Simulation summary

SrRhPdP2 in I-4m2, Zn substituting for Pd, 1 in 5 by r2SCAN → a 4.186 Å, lattice constant c 9.815 Å, average bond length at the dopant site (4 nearest neighbors) 2.442 Å, lattice volume change on a per-atom basis 0.871 %
wurtzite-stannite Cu2HgSiS4, calcium at the copper position (CaCu), 1 in 8 by r2SCAN → a 7.809 Å, unit-cell edge length b 6.528 Å, lattice constant c 6.314 Å, average bond length at the dopant site (4 nearest neighbors) 2.667 Å, lattice volume change on a per-atom basis 4.694 %
scheelite-type YVO4 in I41/a, cobalt at the vanadium position (Co_V), 1 in 4 by r2SCAN → a 5.042 Å, lattice constant c 11.17 Å, average bond length at the dopant site (4 nearest neighbors) 1.733 Å, lattice volume change on a per-atom basis 0.239 %
orthorhombic CsGaP in Immm, germanium at the phosphorus position (GeP), 1 in 10 by r2SCAN → a 3.890 Å, unit-cell edge length b 9.576 Å, lattice constant c 10.78 Å, average bond length at the dopant site (2 nearest neighbors) 2.365 Å, lattice volume change on a per-atom basis 1.045 %